Formula, Symmetry, Case, Functional, Remark, Result
restructured amorphous Si₃N₄ surface bearing NH₂ and NH following uptake of 6.9 HCl per nm², -, "reaction HCl(g) → HCl(surface, split or whole), cell area 1.16 nm²", RPBE//r2SCAN+rVV10, "not checked against measurements; a rebuilt layer, which a real surface needn't reach; its edge-sharing tetrahedra may be unusually reactive; one patch of a glass that a learned potential made", mean ΔE_rxn from zero up to this coverage -0.91 eV; interval-averaged reaction energy (coverage from 5.2/nm² to the current coverage) -0.52 eV
the gas-phase dissociation RuH2F2 → RuH2F + F, -, -, CCSD(T)//ωB97X-D3(BJ), "not checked against measurements; a species has a lower, rearranged form", ΔE_diss(0 K) 4.91 eV
Σ3 (445̄)/(2̄2̄7)[11̄0] asymmetric tilt grain boundary in CsCl-type RhAl, -, -, r²SCAN, not checked against measurements, γ_GB 1.049 J/m2; V_exc per unit area 0.40 Å
reaction Ni(acac)2(g) + 4 SiH2I2(g) → NiSi2(s) + 2 CH3C(O)CHCCH2(g) + 2 SiI2(g) + H2(g) + 2 H2O(g) + 4 HI(g), -, acac: acetylacetonate, RPBE//rev-vdW-DF2, "this method missed its lab check, putting depositions too far uphill", "reaction energy from total electronic energies 6.55 eV; ΔG_rxn (200 °C, each gas at 1 bar) 1.80 eV; ΔG_rxn (300 °C, each gas at 1 bar) 0.89 eV; ΔG_rxn (400 °C, each gas at 1 bar) -0.02 eV"
O-vacancy defect in an a-In-Zn-O film composition of In:Zn = 1:3 (atomic), -, "26 sites able to capture electrons sampled, E_F − E_CBM = 0", HSE06 (relaxed in HSE06), a learned potential made the glass; not checked against measurements, percentage of sites favoring the +2 charge state energetically 85 %; percentage of sites favoring the 0 charge state energetically 15 %
"F⁻ formation from gaseous HfHF by electron-induced ion-pair dissociation, leaving HfH⁺", -, -, CCSD(T)//ωB97X-D3(BJ), not checked against measurements, thermochemical onset at 0 K 10.28 eV
reaction CH₂CH* + O* → CH₂C* + OH* on the Ir(111) surface, -, -, RPBE//rev-vdW-DF2, not checked against measurements, reaction energy with each species adsorbed separately -0.22 eV
OH-covered a-InGaZnO₄ with 6.9 OH sites per nm², -, "reaction O-H* + SiHCl3 → O-SiHCl2* + HCl (first ligand exchange), simulation cell of area 1.16 nm²", rev-vdW-DF2//r2SCAN+rVV10, r2SCAN+rVV10 missed its lab check on barriers; a higher saddle may lie on the way; one patch of a glass that a learned potential made, transition-state energy relative to the separated reactants -0.72 eV; reverse barrier height measured from the adsorbed product state 0.34 eV
"bare, unpassivated (110) RuAl", -, "C atom (in C14H17Ru; bonded to H, 2 C and Ru, and to Ru of the surface) of reacted Ru(EtCp)2 (split into C14H17Ru (on Al and Ru) and H (on Ru)), θ = 1.00 nm⁻²", r2SCAN ΔSCF on r2SCAN+rVV10 geometries, not checked against measurements; other products may be lower, "carbon 1s core-electron binding energy plus the adsorbate-free surface's work function, relative to C bonded to H, 2 C and Ru in gas-phase bis(ethylcyclopentadienyl)ruthenium(II) (1.43, 1.43 and 2.18 Å from its heavy neighbours) -0.61 eV; initial-state part of the C 1s shift (relative to C bonded to H, 2 C and Ru in gaseous Ru(EtCp)2, 1.43, 1.43 and 2.18 Å from its heavy neighbours, after adding the adsorbate-free surface's work function) 1.91 eV; final-state (screening) part of the C 1s shift (relative to C bonded to H, 2 C and Ru in gaseous Ru(EtCp)2, 1.43, 1.43 and 2.18 Å from its heavy neighbours, after adding the adsorbate-free surface's work function) -2.52 eV"
"p(2×1)-O/Mo(110) (0.5 ML, threefold hollow)", -, "C atom (in C8H8O2Ru; bonded to 2 H and 2 C; one of 2 alike) of reacted tricarbonyl(1,3-cyclohexadiene)ruthenium (split into C8H8O2Ru (on Mo and O) and CO (on Mo)), θ = 0.89 nm⁻²", r2SCAN on r2SCAN+rVV10 geometries, other products may be lower, "Bader charge on C in the ground state 0.03 e; atoms-in-molecules (AIM) charge on C with the core vacancy present and its charge counted -1.06 e; screening electrons gained by the adsorbate with the core hole (Bader count, which overstates charge transfer) 0.69; initial-state ΔBE(C 1s) range across like atoms (max − min) 0.08 eV"
Si(100)-(2×1):Cl with one Cl on each dimer atom, -, "etch step (*Ge)2(*GeCl)SiCl + Cl(g) → (*Ge)2SiCl2 + *GeCl• (Cl• breaking the Si-Ge dimer bond, from the Si side; Ge in place of three of the site's Si neighbours), cell area 1.18 nm²", r2SCAN+rVV10, not checked against measurements; other bonds change too; without the halogen atom's spin-orbit coupling, "energy of reaction, separated reactants to product -1.72 eV"
beta-Ga₂O₃, No. 12, "O–Ti complex (Oᵢ–Ti_Ga), global-minimum configuration found for each charge state", r²SCAN, not checked against measurements, "relaxation volume in charge state +1 with the Fermi level at the valence band maximum 7.9 Å3; relaxation volume at charge +1, Fermi level at the bottom of the conduction band 15.1 Å3; ∂E^f/∂ε_biax, (001) plane, tensile ε > 0, q = +1, E_F = VBM -111 meV/%; first derivative of the defect formation energy with respect to tensile strain, [100] uniaxial stress, q = +1, Fermi level pinned at the top of the valence band -3 meV/%"
bare ruthenium(0001), -, "reaction Ta(NtBu)(NMe2)3 → Ta(NtBu)(NMe2)2* + NMe2* (Ta(NtBu)(NMe2)3 = (tert-butylimido)tris(dimethylamido)tantalum) at a full inhibitor layer of aniline (bound by aniline → C6H6N* + ½ H2; 1.9 per nm²), supercell area of 1.57 nm²", optB88-vdW//r2SCAN+rVV10, "not checked against measurements; from a constrained structure, not a true saddle", "transition-state energy relative to the separated reactants 0.30 eV; activation barrier from the adsorbed state 1.57 eV; change in transition-state energy due to the inhibitor (inhibited − uninhibited, most favorable site on each) 3.23 eV"
interstitial O₂ molecule in 3:1:1 amorphous In-Ga-Zn oxide (ratio In:Ga:Zn), -, "averaged over sites bordering voids, Fermi level at the bottom of the conduction band, O₂ gas as reference", DD-PBE0, "a learned potential made the glass; not checked against measurements, and a related check on crystals missed; without dispersion", energy of formation for charge state 0 0.94 eV; energy of formation for charge state -1 0.28 eV; energy of formation for charge state -2 -0.12 eV
4H-SiC, -, "O–C complex (Oᵢ–Cᵢ), 4H polytype, charge +1, spin 1/2, about Cs symmetry, nucleus: Si with 3 C at 1.72 to 1.79 Å and 1 O at 1.74 Å, 1.72 Å from the atom with the most spin", PBEsol on HSE06 geometries, -, site spin magnetisation (Voronoi-cell integration) 0.015 electrons
F-covered bixbyite In₂O₃(111) with 3.4 F atoms per nm², -, "reaction In* + F* + HNMe2(g) → In(NMe2)* + HF(g) at a top In atom (originally bonded to 3 O and 3 F), cell area 1.78 nm²", ωB97M-V//r2SCAN+rVV10, not checked against measurements, reaction energy for uptake of the ligand 0.75 eV
amorphous SiO₂ with 4.1 OH per 100 Å² of surface, -, "reaction O-H* + HfCp(NMe2)3 → O-Hf(C5H5)(NMe2)2* + HNMe2 (HfCp(NMe2)3 = (cyclopentadienyl)tris(dimethylamido)hafnium) at a full inhibitor layer of bis(dimethylamino)dimethylsilane (bound by SiMe2(NMe2)2 + H* → SiC4H12N* + C2H7N; 2.1 per nm²), less one molecule per cell,, at a gas pressure of 10 Pa, in a 1.45 nm² simulation cell", transition-state theory on r2SCAN+rVV10, not checked against measurements; one patch of a glass that a learned potential made; the reference layer relaxed to a lower form; the slab has a lower form; with estimated vibrations, "Arrhenius activation energy at 250 °C, relative to the adsorbed state 0.14 eV; log10 of the pre-exponential factor for the reaction from the adsorbed state in s⁻¹ at 250 °C 12.3; log10 of the first-order rate constant for reaction of the adsorbed species, in s⁻¹, at 250 °C 11.0; log10 of the reverse rate constant in s⁻¹ at 250 °C 4.7; log10 of the reaction probability at 250 °C -0.8"
single Ag atom on freestanding GaSe monolayer with one Se vacancy in the top Se layer, -, -, rev-vdW-DF2 on r2SCAN+rVV10 geometries, the same calculation in r2SCAN+rVV10 missed its lab check, "binding energy at the most stable site, relative to the free atom (positive = bound) 1.90 eV; energy at the top of the pass-through barrier, relative to the atom far from the sheet -0.31 eV; ΔE_min (ref. adatom on pristine sheet) -1.30 eV; ΔE_TS for passing through the sheet (ref. adatom on pristine sheet) 0.28 eV"
Co replacing Si at a (110) twin boundary in NiSi (MnP-type), -, 1.47 solutes per nm² of boundary, DFT-LDA, -, magnetic moment of the Co impurity 0.92 Bohr magnetons
"In-Ga-Zn oxide (amorphous, 2:1:1 metal atomic ratio)", -, "O atom (bonded to 1 In, 1 Ga and 1 Zn; 2.76 Å from the defect) at an O vacancy holding two H (charge 0; as two H on metals; the missing O was bonded to 2 In and 2 Zn; nearest metals Zn at 2.0 Å, In at 2.1 Å, In at 2.2 Å, Zn at 2.5 Å and Zn at 3.4 Å)", HSE06 on r2SCAN geometries, such values missed their lab check; a learned potential made the glass, ¹⁷O quadrupole coupling C_Q (eQV_zz/h) 4.54 MHz
amorphous In-Zn mixed oxide with a molar In-to-Zn ratio of 1:1, -, "O atom (neighbours Zn at 1.90 Å (which has 4 O), Zn at 1.99 Å (4 O), Zn at 2.01 Å (4 O), Zn at 2.05 Å (4 O); 2.31 Å from the defect) at interstitial H (charge -1; as H on metal; nearest metals Zn at 1.8 Å, In at 1.9 Å, Zn at 2.0 Å, Zn at 3.0 Å and In at 3.1 Å)", HSE06 on r2SCAN geometries, "such values missed their lab check; a learned potential made the glass; it may ionize in a larger cell; usually not the lowest form at this charge; the sign means little, as η is near 1", ¹⁷O quadrupole coupling C_Q (eQV_zz/h) -2.42 MHz; electric-field-gradient (EFG) asymmetry η 0.96
exchange equilibrium [SnF₄(OH)₂]^2- + HF <=> [SnF₅(OH)]^2- + H₂O in aqueous medium, -, -, ωB97M-V/SMD//B3LYP-D4 with 12 explicit outer waters, "not checked against measurements, and ωB97M-V/SMD's mean absolute error on binding constants is 1.8 log units", log K_eq at 25 °C 5.4; standard molar Gibbs energy of reaction at 25 °C -30.6 kJ mol⁻¹
dissociative ionization of gaseous AlHBr into AlBr + H⁺ + 2 e⁻ by electron impact, -, -, B2GP-PLYP-D3(BJ)//ωB97X-D3(BJ), not checked against measurements, thermochemical onset at 0 K 15.05 eV
gas-phase dissociative electron attachment e⁻ + Hf(iPr)(OMe)3 → Hf(iPr)(OMe)2 + OCH3⁻, -, -, ωB97M-V//ωB97X-D3(BJ), not checked against measurements, thermochemical onset at 0 K 3.94 eV
SiO₂ with an underlying Si₃N₄ layer, -, N atom (bonded to 3 Si at 1.69 to 1.78 Å; 2.9 Å from the defect's centre; 6.5 Å into the amorphous Si3N4 from the interface) at an N vacancy (charge -1; 4.6 Å into the amorphous Si3N4 from the interface) in a stack, HSE06 ΔSCF, atoms' shifts narrowly missed their lab check; one small model of the interface, defect-induced shift in the N 1s binding energy of the same atom -0.42 eV
Ge dangling bond with two Ge back bonds and one O back bond near the Ge(001)/Al₂O₃ interface after F addition, -, "d = 0.8 Å into Ge, interface 1: upper Ge(001)/Al₂O₃", r²SCAN, "one site in one model; the site was built around H, so may be tight; a lower structure may be missing; the passivant also bonds to other atoms; not checked against measurements", "passivation reaction energy referenced to molecular F₂ (E_F at Ge mid-gap, negative = exothermic) -4.02 eV; ΔE_rxn for passivation (HF in, 1/2 H₂ out, E_F at Ge midgap, neg. = exothermic) -1.21 eV"
vanadium–yttrium neutral-atom pair in isolation, -, in the lowest electronic state located, scalar-relativistic r2SCAN, -, ε_HOMO(R = 0.6 Å) -5.05 eV; ε_HOMO(R = 0.7 Å) -4.51 eV; ε_HOMO(R = 0.8 Å) -5.56 eV; ε_HOMO(R = 0.9 Å) -5.45 eV; ε_HOMO(R = 1 Å) -4.31 eV; ε_HOMO(R = 1.1 Å) -3.82 eV
the reaction 12 Al3Ti(s) + Al(CH3CH(CH2)CH3)3(g) → 12 TiC(s) + 37 Al(s) + 27/2 H2(g), -, -, optB88-vdW//rev-vdW-DF2, "this method missed its lab check, putting depositions too far uphill", "reaction energy from total electronic energies 0.88 eV; ΔG_rxn (200 °C, each gas at 1 bar) -9.83 eV; ΔG_rxn (300 °C, each gas at 1 bar) -11.41 eV; ΔG_rxn (400 °C, each gas at 1 bar) -13.01 eV"
gas-phase reaction NbI3 → NbI2 + I, -, -, a collision-limit estimate on CCSD(T)//PBE0-D3(BJ), not checked against measurements, log10 of an upper bound on the high-pressure rate constant in s⁻¹ at 200 °C -15.2; log10 of an upper bound on the high-pressure rate constant in s⁻¹ at 300 °C -9.7; log10 of an upper bound on the high-pressure rate constant in s⁻¹ at 400 °C -5.9
an O vacancy near the interface of amorphous SiO2 on amorphous InGaZnO4 (model 2), -, "3.4 Å into the amorphous InGaZnO4 from interface 2, at a site bonded to 1 Ga + 1 In + 1 Zn", TASK, one site in one model; includes a wider rearrangement of the stack; a lower structure may be missing; the same calculation in HSE06 missed its lab check, "ε(+2/0) − E_VBM, a-InGaZnO₄ 1.36 eV"
initially bare amorphous HfO₂ surface after substitution of 2 Br for each of 0.8 O atoms per nm², -, cell area 1.20 nm², r2SCAN+rVV10, from a provisional projection; one patch of a glass that a learned potential made, "mean Br-Hf ICOHP for added bromine bonded to 2 Hf -3.09 eV; mean ICOBI per Br–Hf bond, added Br with 2 Hf neighbors 0.51"
V_O–N complex near the a-HfO₂/a-InGaZn₄O₇ interface, -, distance from interface 1 into the amorphous InGaZn₄O₇: 2.7 Å, HISS, one site in one model; includes a wider rearrangement of the stack; a lower structure may be missing; not checked against measurements, "dissociation energy for release of a free N atom, defect charge q = +2 in both initial and final states 2.01 eV; nitrogen binding energy (positive when bound, relative to the free atom) for E_F at the top of the valence band of amorphous InGaZn₄O₇ 3.96 eV; binding energy of N relative to a free N atom (positive if bound), Fermi level at midgap of amorphous InGaZn₄O₇ 2.26 eV; N binding energy with E_F at the conduction band edge of a-InGaZn₄O₇ (free-atom reference, positive = bound) 4.95 eV"